Calculated properties

When Co6Al5CdSi3 (P31m, #157) (two solute atoms far from each other) is calculated with HSE12s, the density of states within about 0.4 eV of the Fermi level is 0.382 states/eV per atom.